Calculated properties

rVV10 run on SnGeSc₂S₅ in R3m finished: lowest Γ-point phonon frequency excluding acoustic modes (imaginary reported as negative) = 27.47 cm^-1
DFT-HSE06 run on TeO2 in Fdd2 finished: calculated band-gap energy = 4.38 eV; vs measured: TeO2 (α, P41212): optical gap 3.75 eV